Q: What does r2SCAN+rVV10 give for C13H13NO2 (P-1)?
A: The V/N is 8.6 Å³ per atom.

Task: estimate the DFT-r2SCAN result for Ba1 Li1 Pt2 Sn2 (P-3m1).
Answer: spectral width of the hyperbolic regime 0.59 eV and mean ε2 over 800–2500 nm (interband only, no Drude term) 14